Calculated properties

With SevenNet-l3i5 (machine-learned potential), we obtain for GaCaO (P4/nmm) a bulk modulus of 79 GPa.